DFT results

[DFT-r2SCAN] In2GaN3 (C2221), neutral Ga vacancy, 24-atom cell: mean outward shift of the defect site's first shell of neighbours = 0.269 Å, largest shift of a host atom = 0.327 Å
[DFT-r2SCAN] CrMo₂N₄W (P-6m2, #187), Vac_Mo⁰, periodic cell with 32 atoms: mean outward shift of the defect site's first shell of neighbours = -0.010 Å, largest shift of a host atom = 0.108 Å
[DFT-r2SCAN] AuCa (Cmcm, #63), Vac_Au⁰, periodic cell with 24 atoms: mean outward shift of the defect site's first shell of neighbours = 0.010 Å, largest shift of a host atom = 0.081 Å
[DFT-HSE06] Al₅As₆Ga₂P (Cm, #8), P_Ga⁰ (next to 3 As and 1 P), periodic cell with 28 atoms: mean outward shift of the defect site's first shell of neighbours = 0.050 Å, largest shift of a host atom = 0.126 Å
[DFT-r2SCAN] ordered BaAg₂Ga₁.₅Al₀.₅ (C222, #21), Al_Ag⁰ (site 1 of 3), periodic cell with 30 atoms: mean outward shift of the defect site's first shell of neighbours = -0.005 Å, largest shift of a host atom = 0.207 Å
[DFT-r2SCAN] AgAl₄Au₃La₂ (P-4m2, #115), Vac_Al⁰ (site 1 of 3), periodic cell with 30 atoms: mean outward shift of the defect site's first shell of neighbours = -0.014 Å, largest shift of a host atom = 0.117 Å
[DFT-r2SCAN] MnNa₂Se₄Sn (P-4, #81), Na_Mn⁰, periodic cell with 32 atoms: mean outward shift of the defect site's first shell of neighbours = 0.344 Å, largest shift of a host atom = 1.466 Å
[DFT-r2SCAN] MoS₄Sn₃Te₄ (Cm, #8), Mo_Te⁰ (3-fold site), periodic cell with 24 atoms: mean outward shift of the defect site's first shell of neighbours = -0.455 Å, largest shift of a host atom = 0.830 Å
[DFT-r2SCAN] Ag₁₄GaSn (Amm2, #38), Vac_Ag⁰ (site 5 of 7), periodic cell with 32 atoms: mean outward shift of the defect site's first shell of neighbours = -0.031 Å, largest shift of a host atom = 0.060 Å
[DFT-r2SCAN] Ag₃Cu₄ (R3, #146), Vac_Ag⁰, periodic cell with 28 atoms: mean outward shift of the defect site's first shell of neighbours = -0.060 Å, largest shift of a host atom = 0.431 Å
[DFT-r2SCAN] Hf2Zr2C3 (P-1), neutral C vacancy (next to 4 Hf and 2 Zr), 28-atom cell: mean outward shift of the defect site's first shell of neighbours = 0.080 Å, largest shift of a host atom = 0.093 Å
[DFT-r2SCAN] CrCo3 (P4/mmm), neutral Cr vacancy, 32-atom cell (remark: doubtful): mean outward shift of the defect site's first shell of neighbours = -0.009 Å, largest shift of a host atom = 0.108 Å
[DFT-r2SCAN] Al₂CoRu (Pmm2, #25), Vac_Al⁰ (next to 6 Al, 2 Co and 6 Ru), periodic cell with 24 atoms: mean outward shift of the defect site's first shell of neighbours = -0.027 Å, largest shift of a host atom = 0.094 Å
[DFT-r2SCAN] AlNb₂O₈Sc (Cm, #8), Vac_Nb⁰ (5-fold site), periodic cell with 36 atoms: mean outward shift of the defect site's first shell of neighbours = 0.122 Å, largest shift of a host atom = 0.755 Å
[DFT-PBEsol] Ir₃Mn (Pm-3m, #221), Vac_Ir⁰, periodic cell with 32 atoms: mean outward shift of the defect site's first shell of neighbours = -0.021 Å, largest shift of a host atom = 0.022 Å
[DFT-r2SCAN] BrPZn₂ (I-42d, #122), Vac_Br⁰, periodic cell with 32 atoms: mean outward shift of the defect site's first shell of neighbours = -0.002 Å, largest shift of a host atom = 0.032 Å
[DFT-r2SCAN] ordered In₀.₇₅Ga₀.₂₅As₀.₆₂₅Sb₀.₃₇₅ (Cm, #8), Sb_As⁰ (site 5 of 5), periodic cell with 32 atoms: mean outward shift of the defect site's first shell of neighbours = 0.121 Å, largest shift of a host atom = 0.162 Å
[DFT-r2SCAN] RbBaHgBi (F-43m), neutral Hg-on-Ba antisite, 32-atom cell: mean outward shift of the defect site's first shell of neighbours = -0.224 Å, largest shift of a host atom = 0.381 Å
[DFT-PBEsol] Ca2Ir4ZnGa3 (P-4m2), neutral Ga-on-Ir antisite (site 3 of 3), 30-atom cell: mean outward shift of the defect site's first shell of neighbours = 0.051 Å, largest shift of a host atom = 0.120 Å
[DFT-PBEsol] As₃In₇NP₃ (Imm2, #44), Vac_In⁰ (site 6 of 7), periodic cell with 28 atoms: mean outward shift of the defect site's first shell of neighbours = -0.012 Å, largest shift of a host atom = 0.340 Å
[DFT-r2SCAN] ordered CdSe₀.₅Te₀.₅ (P3m1, #156), Cd_Te⁰, periodic cell with 36 atoms: mean outward shift of the defect site's first shell of neighbours = -0.045 Å, largest shift of a host atom = 0.367 Å
[DFT-r2SCAN] Cd2ZnSSe2 (P3m1), neutral Se vacancy (site 2 of 4), 36-atom cell: mean outward shift of the defect site's first shell of neighbours = -0.539 Å, largest shift of a host atom = 0.665 Å
[DFT-r2SCAN] ordered Cd₀.₅Zn₀.₅Se (R3m, #160), Vac_Zn⁰ (site 2 of 2), periodic cell with 32 atoms: mean outward shift of the defect site's first shell of neighbours = -0.057 Å, largest shift of a host atom = 0.344 Å
[DFT-HSE06] Cs₂H₂SSe (P1, #1), Vac_H⁰ (next to 1 S), periodic cell with 36 atoms: mean outward shift of the defect site's first shell of neighbours = -0.040 Å, largest shift of a host atom = 3.033 Å